When Si-site Mg in zinc blende GeSi (ordered supercell, q = 0, 2 unpaired spins, defect density 1e20 cm⁻³) is calculated with HSE06 (partly with r2SCAN force constants) + T-matrix and Boltzmann transport (remark: the same calculation in r2SCAN missed its lab check; leaves out scattering by the defect's spin or reorientation; the change in the bonds probably reaches beyond the atoms calculated; rough, as its electronic state depends on the k-points; the real, disordered material conducts heat much less well), the lattice thermal conductivity at 300 K (free paths limited by boundaries to 20 nm) is 7.34 W/(m K), the lattice thermal conductivity at 300 K (free paths limited by boundaries to 100 nm) is 13.8 W/(m K) and the lattice thermal conductivity at 300 K (free paths limited by boundaries to 1000 nm) is 23.4 W/(m K).
When the P interstitial in diamond-cubic germanium in Fd-3m (defect charge -1, concentration 1e20 cm⁻³, carrier-phonon scattering not included) is calculated with HSE06 (partly with r2SCAN force constants) + T-matrix and Boltzmann transport (remark: the same calculation in r2SCAN missed its lab check on dopants that give free carriers; rough, as its electronic state depends on the k-points; rough, as an atom is too loosely held to be harmonic), the lattice thermal conductivity at 300 K (free paths limited by boundaries to 20 nm) is 6.57 W/(m K), the lattice thermal conductivity at 300 K (free paths limited by boundaries to 100 nm) is 12.1 W/(m K) and the lattice thermal conductivity at 300 K (free paths limited by boundaries to 1000 nm) is 20.0 W/(m K).
We ran PBEsol (partly with r2SCAN force constants) + T-matrix and Boltzmann transport on the H interstitial in rutile germanium dioxide in P42/mnm (charge state +1, free-carrier scattering neglected, defect concentration 1 × 10²⁰ cm⁻³, directionally averaged) (remark: the same calculation in r2SCAN missed its lab check on dopants that give free carriers; the defect's scattering is probably a little low) and found that its lattice thermal conductivity at 300 K (free paths limited by boundaries to 20 nm) is 13.0 W/(m K), its lattice thermal conductivity at 300 K (free paths limited by boundaries to 100 nm) is 23.0 W/(m K) and its lattice thermal conductivity at 300 K (free paths limited by boundaries to 1000 nm) is 34.2 W/(m K).
When In-site La in bixbyite indium oxide in Ia-3 (C2 site of the In sublattice, net charge +2, 1x10^20 defects per cm^3, ignoring scattering by free electrons and holes) is calculated with r2SCAN + T-matrix and Boltzmann transport (remark: this method missed its lab check on dopants that give free carriers; rough, as an atom is too loosely held to be harmonic), the lattice thermal conductivity at 300 K (with only the defect's mass change) is 13.3 W/(m K).
When the Ti interstitial in boron nitride in F-43m (1 × 10²⁰ neutral defects per cubic centimeter) is calculated with r2SCAN + T-matrix and Boltzmann transport (remark: this method missed its lab check), the lattice thermal conductivity at 300 K (with only the defect's force-constant change, as if it had no mass) is 333 W/(m K).
When the Pt interstitial in 2H-aluminum nitride (neutral charge state, isotropic average) is calculated with HSE06 (partly with r2SCAN force constants) + T-matrix and Boltzmann transport (remark: the same calculation in r2SCAN missed its lab check; rough, as it's largely extrapolated to long waves), the lattice thermal conductivity at 300 K (1e21 defects/cm³) is 16.8 W/(m K).
When Zn-site Ir in indium gallium zinc oxide in R3m (orientationally averaged, ordered configuration, 1×10²⁰ cm⁻³ defects in the +3 charge state, without scattering by free carriers) is calculated with PBEsol (partly with r2SCAN force constants) + T-matrix and Boltzmann transport (remark: the same calculation in r2SCAN missed its lab check on dopants that give free carriers; the defect's scattering is probably a little low; the real, disordered material conducts heat much less well), the lattice thermal conductivity at 300 K (free paths limited by boundaries to 20 nm) is 4.03 W/(m K), the lattice thermal conductivity at 300 K (free paths limited by boundaries to 100 nm) is 6.25 W/(m K) and the lattice thermal conductivity at 300 K (free paths limited by boundaries to 1000 nm) is 10.2 W/(m K).
When Si-site Ag in 4H-silicon carbide in P63mc (4H phase, h site of the Si sublattice, -1 charge state, spin moment 2 μB, excluding scattering by free carriers, isotropic average) is calculated with r2SCAN + T-matrix and Boltzmann transport (remark: this method missed its lab check on dopants that give free carriers; the defect's scattering is probably a little low; leaves out scattering by the defect's spin or reorientation; may not be converged in the phonon mesh; rough, as its electronic state depends on the k-points; the force constants are rough; sensitive to a small gap between the defect's levels), the lattice thermal conductivity at 300 K (1e17 defects/cm³) is 423 W/(m K), the lattice thermal conductivity at 300 K (1e18 defects/cm³) is 385 W/(m K), the lattice thermal conductivity at 300 K (1e19 defects/cm³) is 264 W/(m K) and the lattice thermal conductivity at 300 K (1e20 defects/cm³) is 110 W/(m K).
We ran HSE06 (partly with r2SCAN force constants) + T-matrix and Boltzmann transport on Au on Hf's site in monoclinic HfO2 in P21/c (charge -3, Au relaxed off the site, like an interstitial beside a vacancy, no free-carrier scattering, 1e20 defects/cm³, axes a < b < c) (remark: the same calculation in r2SCAN missed its lab check on dopants that give free carriers; the defect's scattering is probably a little low; the host's anharmonic force constants fit less well than usual) and found that its lattice thermal conductivity at 300 K (along a) is 8.52 W/(m K), its lattice thermal conductivity at 300 K (along b) is 8.85 W/(m K) and its lattice thermal conductivity at 300 K (perpendicular to a and b) is 7.36 W/(m K).
We ran PBEsol (partly with r2SCAN force constants) + T-matrix and Boltzmann transport on Ni on Ga's site in beta-Ga2O3 in C2/m (octahedral Ga site, charge +1, no free-carrier scattering, 1e20 defects/cm³, averaged over directions) (remark: the same calculation in r2SCAN missed its lab check on dopants that give free carriers; the defect's scattering is probably a little low; the change in the bonds probably reaches beyond the atoms calculated) and found that its lattice thermal conductivity at 300 K (with only the defect's force-constant change) is 15.9 W/(m K).
We ran PBEsol (partly with r2SCAN force constants) + T-matrix and Boltzmann transport on Zn-site Sb in zinc blende ZnSe (defect charge +1, carrier-phonon scattering not included) (remark: the same calculation in r2SCAN missed its lab check on dopants that give free carriers; the defect's scattering is probably a little low; from a small supercell, whose images affect the defect strongly) and found that its lattice thermal conductivity at 300 K (1e17 defects/cm³) is 18.1 W/(m K), its lattice thermal conductivity at 300 K (1e18 defects/cm³) is 17.4 W/(m K), its lattice thermal conductivity at 300 K (1e19 defects/cm³) is 14.7 W/(m K), its lattice thermal conductivity at 300 K (1e20 defects/cm³) is 9.44 W/(m K) and its lattice thermal conductivity at 300 K (1e21 defects/cm³) is 4.24 W/(m K).
When C on In's site in zinc-blende InP in F-43m (charge -1, C relaxed off the site, no free-carrier scattering) is calculated with HSE06 (partly with r2SCAN force constants) + T-matrix and Boltzmann transport (remark: the same calculation in r2SCAN missed its lab check on dopants that give free carriers; the defect's scattering is probably a little low; rough, as its electronic state depends on the k-points), the lattice thermal conductivity at 300 K (1e17 defects/cm³) is 71.2 W/(m K), the lattice thermal conductivity at 300 K (1e18 defects/cm³) is 67.3 W/(m K), the lattice thermal conductivity at 300 K (1e19 defects/cm³) is 47.7 W/(m K), the lattice thermal conductivity at 300 K (1e20 defects/cm³) is 21.3 W/(m K) and the lattice thermal conductivity at 300 K (1e21 defects/cm³) is 8.85 W/(m K).
When the H interstitial in gallium antimonide-I (defect charge +1, concentration 1e20 cm⁻³, carrier-phonon scattering not included) is calculated with r2SCAN + T-matrix and Boltzmann transport (remark: this method missed its lab check on dopants that give free carriers; the defect's scattering is probably a little low; rough, as an atom is too loosely held to be harmonic), the lattice thermal conductivity at 300 K (free paths limited by boundaries to 20 nm) is 3.99 W/(m K), the lattice thermal conductivity at 300 K (free paths limited by boundaries to 100 nm) is 8.54 W/(m K) and the lattice thermal conductivity at 300 K (free paths limited by boundaries to 1000 nm) is 16.9 W/(m K).
When Al-site Sc in α-alumina in R-3c (net charge -1, 1 unpaired e⁻, 1E20 defects/cc, free-carrier scattering omitted) is calculated with HSE06 (partly with r2SCAN force constants) + T-matrix and Boltzmann transport (remark: the same calculation in r2SCAN missed its lab check on dopants that give free carriers; the defect's scattering is probably a little low; leaves out scattering by the defect's spin or reorientation), the lattice thermal conductivity at 300 K (perpendicular to c) is 29.3 W/(m K) and the lattice thermal conductivity at 300 K (along c) is 28.9 W/(m K).
We ran r2SCAN + T-matrix and Boltzmann transport on B-site Mo in zinc blende boron phosphide in F-43m (uncharged, spin magnetic moment 1 μB) (remark: this method missed its lab check; leaves out scattering by the defect's spin or reorientation; rough, as its electronic state depends on the k-points) and found that its lattice thermal conductivity at 300 K (1e17 defects/cm³) is 465 W/(m K), its lattice thermal conductivity at 300 K (1e18 defects/cm³) is 425 W/(m K), its lattice thermal conductivity at 300 K (1e19 defects/cm³) is 304 W/(m K) and its lattice thermal conductivity at 300 K (1e20 defects/cm³) is 129 W/(m K).
When Ga-site W in hexagonal gallium nitride (q = +1, S = 2/2, n_def = 1×10²⁰ cm⁻³, without phonon–carrier scattering, orientational average) is calculated with r2SCAN + T-matrix and Boltzmann transport (remark: this method missed its lab check on dopants that give free carriers; leaves out scattering by the defect's spin or reorientation), the lattice thermal conductivity at 300 K (with only the defect's mass change) is 115 W/(m K).